compound, symmetry, case, method, remark, result
(111)-oriented vacancy-ordered double perovskite Rb2PdI6 surface, -, 19.1 Å slab, r²SCAN, -, electron affinity χ 5.5 eV
(11-20)-oriented trigonal TiTa2WN4 surface, "P3m1, trigonal", 5.8 Å slab, r²SCAN, -, workfunction 4.4 eV
monoclinic NaYCoWO6, "P2_1, monoclinic", "neutral yttrium vacancy, 40-atom supercell", LDA, -, M_tot per cell 14.98 μ_B; max. atomic spin moment ms 2.814 μ_B
scheelite-type SrMoO4, "I4_1/a, tetragonal", "copper dopant on a molybdenum site, 1 of 4 replaced", CAM-B3LYP, doubtful, calculated largest energy gap near the Fermi level 5.624 eV